First-principles data

| formula | space group | theory | energy of mixing from TiSnS4 and TiNbS4 in the C2/m structure [meV/atom] |
|---|---|---|---|
| Ti₂NbSnS₈ | P1̄ | rev-vdW-DF2 | 26.11 |